DFT results

| crystal | case | theory | remark | a-axis Born effective charge averaged over the O atoms [e] | average Z*bb(O) [e] | site-averaged BEC of O along c [e] |
|---|---|---|---|---|---|---|
| GdAlO3 perovskite | orthorhombic Pnma, fully relaxed, pseudocubic setting with a ≤ b ≤ c | PBEsol on r²SCAN+rVV10 geometries | not checked against measurements | -2.27 | -2.34 | -2.34 |